Calculated properties

Calculations on the reaction PH2* → PH* + H* on Rh(100) with harmonic transition-state theory on RPBE//rev-vdW-DF2 (remark: the saddle is mainly another motion than the bond's breaking) yield a log10 of the forward rate coefficient in s⁻¹ at 200 °C of 12.0, a log10 of the forward rate coefficient in s⁻¹ at 300 °C of 12.1, a log10 of the forward rate coefficient in s⁻¹ at 400 °C of 12.1 and a base-10 logarithm of the per-site reverse rate constant in s⁻¹ at 300 °C and unit coverages of 0.2.
With harmonic transition-state theory on rev-vdW-DF2, we obtain for the reaction Mo(CH2CHCH2)Cp(CO)2* → Mo(CH2CHCH2)Cp(CO)* + CO* on Mo(321) precovered with 10.8 H per nm² (1.67 nm² cell) (remark: this method missed its lab check on clean surfaces' barriers; an adsorbate's ring lies on the surface, and has nearly left its metal; the saddle has no imaginary mode on a rigid slab; may be too fast, as any rise to the separated fragments isn't counted) a log10 of the forward rate coefficient in s⁻¹ at 200 °C of 9.2, a log10 of the forward rate coefficient in s⁻¹ at 300 °C of 10.0 and a log10 of the forward rate coefficient in s⁻¹ at 400 °C of 10.6.
Calculations on the reaction Ru(Me-amd)2(CO)2* → Ru(Me-amd)2(CO)* + CO* on Ru(0001) precovered with 5.0 H per nm² (1.59 nm² cell, Me-amd: N,N'-dimethylacetamidinate) with harmonic transition-state theory on RPBE//rev-vdW-DF2 (remark: the search may have missed a lower arrangement of the layer; may be too fast, as any rise to the separated fragments isn't counted) yield a log10 of the forward rate coefficient in s⁻¹ at 200 °C of 10.9, a log10 of the forward rate coefficient in s⁻¹ at 300 °C of 11.4, a log10 of the forward rate coefficient in s⁻¹ at 400 °C of 11.7 and a log10(reaction probability per collision from the gas) at 300 °C, site blocking by the layer ignored of -9.3.
With harmonic transition-state theory on r2SCAN+rVV10//rev-vdW-DF2, we obtain for the reaction CH3C(O)2CHC(CH3)O* → acac* + O* on Ir(100) (acac: acetylacetonate) (remark: the same calculation in rev-vdW-DF2 missed its lab check on barriers) a log10 of the forward rate coefficient in s⁻¹ at 200 °C of 11.8, a log10 of the forward rate coefficient in s⁻¹ at 300 °C of 12.1, a log10 of the forward rate coefficient in s⁻¹ at 400 °C of 12.3 and a base-10 logarithm of the per-site reverse rate constant in s⁻¹ at 300 °C and unit coverages of 8.0.